formula & space group & method & density [g/cm³] & energy above competing phases [meV/atom] & cohesive energy [eV/atom] & states at Fermi level [per eV per atom] \\
\hline
YPd2Sb & Fm-3m & r²SCAN & 9.05 & 118 & 4.61 & 0.29 \\